First-principles data

1. ZrSF2 in C2/m: r2SCAN+rVV10 volume 17 Å³/atom
2. tetragonal Ba2ZrSi2O8 in P4bm, tetragonal: G₀W₀@r2SCAN least direct gap by G0W0 from r2SCAN 7.12 eV, excess of the least direct gap over the band gap by G0W0 from r2SCAN 0.03 eV
3. tetragonal Li2CaNiH4 in I-42m, tetragonal: r2SCAN magnetic moment 0.0 μB/atom
4. tetragonal RbSH in P4/nmm, tetragonal: r2SCAN+rVV10 density 2.89 g/cm³, energy above competing phases 26 meV/atom, cohesive energy 2.98 eV/atom
5. monoclinic KI2Cl in P2/m, monoclinic, gap: HSE06, wavelength: 589, thickness: 500: an independent-particle absorption spectrum (r2SCAN+rVV10, shifted to HSE06's gap) calculated height of the onset of absorption above the band gap 0.64 eV, absorption coefficient at 589 nm 0.01 per μm, limiting solar efficiency of a film 500 nm thick 5.8 %, birefringence at 589 nm 1.551
6. CsCl-type OsAl: LDA depth of absorption at 30.4 nm by TDDFT 34.0 nm, depth of absorption at 58.4 nm by TDDFT 7.5 nm, reflectance at 30.4 nm by TDDFT 0.66 %, reflectance at 58.4 nm by TDDFT 32.9 %
7. orthorhombic Ca3MgSi2 in Pmn21, orthorhombic: HSE06 calculated least direct gap 0.61 eV
8. half-Heusler LiCdAs in F-43m, cubic: r2SCAN+rVV10 formation energy -0.6 eV/atom
9. trigonal SbTe in P-3m1, trigonal: r2SCAN+rVV10 calculated band gap 0.0 eV
10. CsSbO2 in C2/c: a thermal average over PBEsol's bands (fitted to HSE06's) electrons' conductivity mass on HSE06's bands 1.051 mₑ
11. triclinic Li3FeMoO5 in P-1, triclinic: r2SCAN harmonic heat capacity per volume at 298 K by r2SCAN 3.56 MJ/(m³·K)
12. rhombohedral Zn2AsPSe6 in R3, rhombohedral: r2SCAN+rVV10, averaged at 300 K mean hole mass 0.75 mₑ